orthorhombic ordered Sn₀.₅Ge₀.₅O₂ (Cmmm, orthorhombic) was studied in MACE-MPA-0 (machine-learned potential), where its enthalpy of formation equals -1.76 eV per atom.
Within rev-vdW-DF2, a sheet of Sc2Se3 is found to have an enthalpy of formation of -1.65 eV per atom.
monoclinic La₂SeSF₂ (P2₁/m, monoclinic) (2 + 2 superlattice) was studied in SevenNet-l3i5 (machine-learned potential), where its enthalpy of formation equals -3.08 eV per atom.
Cd2MgSe2Te (Imm2) was studied in PBEsol, where its enthalpy of formation equals -0.67 eV per atom.